DFT results

| Compound | Case | Functional | Remark | Mean tilt of the tails from the surface normal [degrees] |
|---|---|---|---|---|
| clean silver (111) surface | ordered monolayer of the phosphonic acid C18H39O3P (R-PO(OH)2 → RPO3H* + ½ H2, R = octadecyl), 2-molecule cell, 3.97 molecules/nm² | rev-vdW-DF2 | this kind of calculation missed its lab check; such tilts were far too large | 47.5 |
| bare monoclinic HfO2(001) | ordered monolayer of the carboxylic acid C11H5F17O2 (R-COOH → RCOO* + H*, R = 1H,1H,2H,2H-perfluorodecyl, H* on a surface anion), 2.53 molecules per nm², 2 per cell | rev-vdW-DF2 | this kind of calculation missed its lab check; such tilts were far too large; includes a rearrangement of the surface | 47.5 |
| clean cobalt (0001) surface | ordered monolayer of the amine C6H7N (R-NH2 → RNH2*, R = phenyl), 2-molecule cell, 4.76 molecules/nm² | rev-vdW-DF2 | this kind of calculation missed its lab check; such tilts were far too large | 29 |
| clean TiN(100) | ordered monolayer of the alkyne C6H10 (R-C≡CH → RCC* + ½ H2, R = butyl), 2-molecule cell, 4.48 molecules/nm² | rev-vdW-DF2 | this kind of calculation missed its lab check; such tilts were far too large | 50 |
| bare W(110) | ordered monolayer of the alkyne C14H26 (R-C≡CH → RCC* + ½ H2, R = dodecyl), 4.04 molecules per nm², 2 per cell | rev-vdW-DF2 | this kind of calculation missed its lab check; such tilts were far too large | 42.5 |
| clean anatase TiO2(101) surface | ordered monolayer of the thiol C18H38S (R-SH → RS* + H*, R = octadecyl, H* on a surface anion), 2-molecule cell, 3.45 molecules/nm² | rev-vdW-DF2 | this kind of calculation missed its lab check; such tilts were far too large; protons moved, so the layer isn't quite the equation's product | 53 |
| bare monoclinic WO3(001) | ordered monolayer of the sulfonic acid C8H18O3S (R-SO3H → RSO3* + H*, R = octyl, H* on a surface anion), 3.69 molecules per nm², 2 per cell | rev-vdW-DF2 | this kind of calculation missed its lab check; such tilts were far too large | 45.5 |
| α-cristobalite SiO2(101) with 4.9 single silanols per nm² | ordered monolayer of the silanetriol C11H27NO3Si (O-H* + R-Si(OH)3 → O-Si(OH)2R* + H2O, R = 11-aminoundecyl), 4.9 molecules per nm², 2 per cell | rev-vdW-DF2 | this kind of calculation missed its lab check; such tilts were far too large; the silanes aren't cross-linked | 30 |
| bare wurtzite ZnO(10-10) | ordered monolayer of the thiol C8H18S (R-SH → RS* + H*, R = octyl, H* on a surface anion), 2-molecule cell, 3.98 molecules/nm² | rev-vdW-DF2 | this kind of calculation missed its lab check; such tilts were far too large | 45.5 |
| clean ruthenium (0001) surface | ordered monolayer of the thiol C6H6S (R-SH → RS* + ½ H2, R = phenyl), 2-molecule cell, 3.97 molecules/nm² | rev-vdW-DF2 | this kind of calculation missed its lab check; such tilts were far too large | 7 |
| adsorbate-free α-Al2O3(0001) | ordered monolayer of the phosphonic acid C12H24F3O3P (R-PO(OH)2 → RPO3H* + H*, R = 12,12,12-trifluorododecyl, H* on a surface anion), 2-molecule cell, 3.41 molecules/nm² | rev-vdW-DF2 | this kind of calculation missed its lab check; such tilts were far too large; protons moved, so the layer isn't quite the equation's product; includes a rearrangement of the surface | 52 |
| clean copper (111) surface | ordered monolayer of the thiol C11H25NS (R-SH → RS* + ½ H2, R = 11-aminoundecyl), 2-molecule cell, 5.21 molecules/nm² | rev-vdW-DF2 | this kind of calculation missed its lab check; without the metal adatoms that real thiolates bind; such tilts were far too large | 33 |
| bare Cu2O(111) | ordered monolayer of the thiol C11H22S (R-SH → RS* + H*, R = undec-10-enyl, H* on a surface anion), 4.84 molecules per nm², 3 per cell | rev-vdW-DF2 | this kind of calculation missed its lab check; such tilts were far too large; a non-stoichiometric surface may be more stable; the molecules pull a cation off the surface, and may etch it | 31 |
| clean molybdenum (110) surface | ordered monolayer of the phosphonic acid C4H11O3P (R-PO(OH)2 → RPO3* + H2, R = butyl), 2-molecule cell, 4.09 molecules/nm² | rev-vdW-DF2 | this kind of calculation missed its lab check; such tilts were far too large | 43.5 |
| clean gold (111) surface | ordered monolayer of the carboxylic acid C19H38O2 (R-COOH → RCOO* + ½ H2, R = octadecyl), 2-molecule cell, 3.92 molecules/nm² | rev-vdW-DF2 | this kind of calculation missed its lab check; such tilts were far too large; without the herringbone reconstruction | 50 |
| bare rutile SnO2(110) | ordered monolayer of the thiol C12H26S (R-SH → RS* + H*, R = dodecyl, H* on a surface anion), 2-molecule cell, 3.11 molecules/nm² | rev-vdW-DF2 | this kind of calculation missed its lab check; sensitive to the slab's thickness; such tilts were far too large | 56.5 |